Simulation summary

Calculations on orthorhombic ScCoZn2 (Cmcm) with r2SCAN yield a plasma frequency of 2.99 eV, a rms Fermi velocity of 3.30 ×10⁵ m/s, a resistivity times mean free path of 19.6 ×10⁻¹⁶ Ω m², a lowest plasma frequency of 2.80 eV, a highest plasma frequency of 3.17 eV and a resistivity times mean free path along best axis of 18.0 ×10⁻¹⁶ Ω m².